Computed values

| Compound | Symmetry | System | Theory | Remark | Result |
|---|---|---|---|---|---|
| LaMn2Ge2 | I4/mmm, no. 139 | (101) slab, 11.4-Å-thick slab | DFT-LDA | - | density of states within about 0.2 eV of the Fermi level 0.824 states/eV per atom; spin polarisation near the Fermi level -21.83 %; largest spin moment on one atom 2.853 μB |
| TiIrSi2 | P21/m, no. 11 | (001) slab, 6.0-Å-thick slab | GGA-PBEsol | - | density of states within about 0.2 eV of the Fermi level 0.840 states/eV per atom |
| tetragonal GeAs | - | (100) slab, 9.3-Å-thick slab | WC | doubtful | density of states within about 0.2 eV of the Fermi level 0.428 states/eV per atom |
| CrSi2-type TaGe2 | - | - | vdW-DF-cx | - | density of states within about 0.2 eV of the Fermi level 0.373 states/eV per atom |
| ordered Zr0.5Ti0.5Ge | P-6m2, no. 187 | (11-20) slab, 7.9-Å-thick slab | DFT-LDA | - | density of states within about 0.2 eV of the Fermi level 0.659 states/eV per atom |
| B2 RuAl | Pm-3m, no. 221 | (110) slab, 6.3-Å-thick slab | DFT-LDA | - | density of states within about 0.2 eV of the Fermi level 0.902 states/eV per atom |
| L10 NiFe | - | (110) slab, 5.3-Å-thick slab | GGA-PBE | - | density of states within about 0.2 eV of the Fermi level 1.058 states/eV per atom; spin polarisation near the Fermi level -64.23 %; largest spin moment on one atom 2.972 μB |
| Ni2InSb | Pmn21 | - | GGA-PBE | - | density of states within about 0.2 eV of the Fermi level 0.365 states/eV per atom |